Simulation summary

r2SCAN gives Ta2Zn3Al14Si [P4/mmm, No. 123] a shear modulus G of 53 GPa and an elastic modulus (E) of 137 GPa.
r2SCAN predicts that rock-salt YTe [Fm-3m] has a shear modulus G of 26 GPa and an elastic modulus (E) of 69 GPa.
r2SCAN+rVV10 gives Ag2HgSiTe2Se2 [C2, No. 5] a shear modulus G of 12 GPa and an elastic modulus (E) of 32 GPa.
r2SCAN+U gives La3Co2NbO9 [P21/c, No. 14] a shear modulus G of 64 GPa and an elastic modulus (E) of 168 GPa.